Computed values

Task: estimate the r2SCAN result for Mn2LaSi2 (#139).
Answer: density ρ 5.48 g cm⁻³, E_compound − E_competing phases -79 meV atom⁻¹, cohesion energy 4.58 eV/atom and density of states at the Fermi level 0.58 per eV per atom

Q: What does r2SCAN+rVV10 with HSE06 band edges give for cubic Si (100) deposited on cubic ZnFe2O4 (100)?
A: The valence band offset (film relative to the substrate) is 1.59 eV and the conduction band offset (film relative to the substrate) is -0.180 eV.

Q: What does r2SCAN+rVV10 give for a tetragonal VNi3 (112)/hexagonal WSe2 (0001) stack (remark: this method failed a lab check: work of separation)?
A: The interface separation energy is 1.12 J/m².

Q: What does r2SCAN+rVV10 with HSE06 band edges give for cubic BaF2 (110) deposited on rhombohedral CuGaO2 (01-12)?
A: The valence band offset (film relative to the substrate) is -3.31 eV and the conduction band offset (film relative to the substrate) is 3.08 eV.

Task: estimate the r2SCAN+rVV10 result for a cubic YbHg (111)/fcc Cu (111) stack.
Answer: interface separation energy 2.39 J/m², minimum atom–atom distance between film and substrate 2.63 Å and contact potential -1.17 eV

Q: What does r2SCAN+rVV10 give for a hexagonal C (0001)/hexagonal BN (0001) stack?
A: The minimum atom–atom distance between film and substrate is 3.35 Å and the interface dipole potential step ΔV is -0.0810 eV.

Q: What does r2SCAN+rVV10 give for a marcasite-type OsSb2 (101)/tetragonal SnO2 (100) stack, fit 2?
A: The interface separation energy is 1.33 J/m², the minimum atom–atom distance between film and substrate is 2.01 Å and the interface dipole potential step ΔV is -0.867 eV.

Q: What does r2SCAN+rVV10 give for Pm-3m YMg(100) on Pnma Sr2Si(001) (remark: this method failed a lab check: work of separation)?
A: The interface separation energy is 1.13 J/m².